Computed values

| crystal | symmetry | theory | result |
|---|---|---|---|
| NaLiFeCl4 | Imma | HSE06 | sizes of the largest moments within atomic spheres (Fe) 3.54 μB |
| CsFI₂Pb | P4/mmm, No. 123 | r2SCAN+rVV10 shifted to the HSE06 gap | refractive index at 589 nm (across c) 2.63; refractive index at 589 nm (along c) 1.87 |
| Cu₂In₃PtSc₃ | P6̄2m, No. 189 | r²SCAN | states at the Fermi level 0.51 per eV per atom |
| Cu₂S₃Ti | P2₁/m, No. 11 | r2SCAN+SOC | valence spin splitting 0.00 meV; valence spin splitting coefficient α 0.00 eV Å; conduction spin splitting 0.00 meV; conduction spin splitting coefficient α 0.00 eV Å |
| Ag₅AmBa₂S₆ | C2/m, No. 12 | r²SCAN | site moments (Am) 5.89 μB |
| AgGe₃La₂Ni₄ | P4̄m2, No. 115 | r²SCAN | states at the Fermi level 0.68 per eV per atom |
| Cs₂F₆RbY | Fm3̄m, No. 225 | r²SCAN | formation energy -3.57 eV/atom |
| Cu2SnTe4 | I-42m | r2SCAN+rVV10 | interband ε2 (0.5 eV) 35; interband ε2 (0.75 eV) 24; interband ε2 (1 eV) 14; interband ε2 (1.25 eV) 7.5; interband ε2 (1.5 eV) 6.9; interband ε2 (2 eV) 4.0 |
| CdNa₄Se₆Si₂ | C2, No. 5 | r2SCAN shifted to the HSE06 gap | refractive index at long wavelengths 2.28; electronic permittivity 5.19; refractive index at 589 nm 2.40; birefringence at long wavelengths 0.124; birefringence at 589 nm 0.146; Abbe number 14 |
| Hf₆O | R3̄, No. 148 | r²SCAN | mean Bader charge (Hf) 0.25 e; mean Bader charge (O) -1.51 e |
| RhNb3Te6 | P6322 | r²SCAN | colour CIELAB (L*) 70; colour CIELAB (a*) 2; colour CIELAB (b*) -4; colour CIELAB (C*) 5 |
| LaPt₄Y₂ | Immm, No. 71 | r²SCAN | interband ε2 (3 eV) 18; interband ε2 (5 eV) 7.4 |
| BiSe2 | C2/m | r2SCAN+rVV10 | mean electron effective mass 0.22 m_e |
| K3Ca2PaSe6 | C2/m | r2SCAN+rVV10 | energy above hull 0.0 meV/atom; cohesive energy 4.40 eV/atom; density 4.27 g/cm³; formation energy with spin-orbit coupling -1.885 eV/atom |
| LaMnC | P4/nmm | r2SCAN+SOC | magnetic anisotropy constant 1.29 MJ/m³; magnetic anisotropy energy 0.42 meV per magnetic atom; magnetic anisotropy field 8.7 T; magnetic hardness parameter 3.40; bound on the energy product 28 kJ/m³; spin magnetisation 0.37 T |
| C₈H₇EuO₉S | P1̄, No. 2 | r2SCAN+rVV10 | bulk modulus 34 GPa |